Computed values

At the CCSD(T)//ωB97X-D3(BJ) level, the gas-phase protolysis SiCl(CH3)3 + CH3CH2OH → SiCl(CH3)2(OCH2CH3) + CH4 shows an enthalpy change from reactants to products at 298 K of -113.8 kJ/mol. According to ωB97M-V//ωB97X-D3(BJ), BH(CH3)2(g) + BH3(g) → 2 BH2CH3(g) (remark: not checked against measurements) has an enthalpy change from reactants to products at 298 K of -0.6 kJ/mol, a Gibbs free energy change for the reaction at 100 °C and 1 bar of -7.5 kJ/mol, a Gibbs free energy change for the reaction at 200 °C and 1 bar of -9.5 kJ/mol, a Gibbs free energy change for the reaction at 300 °C and 1 bar of -11.7 kJ/mol and a Gibbs free energy change for the reaction at 400 °C and 1 bar of -13.8 kJ/mol.